Computed values

1. Ba3PbTa2O9 (P-3m1): PBEsol density 7.912 g/cm³, mean distance to the nearest neighbour 2.178 Å, lattice constant a 5.913 Å
2. LiCuO (I4/mmm), +3.38% shear strain between [110] and [001]: PET-OMAD-S+D3(BJ) (machine-learned potential) energy relative to the unstrained cell 0.854 meV/atom, shear stress 0.784 GPa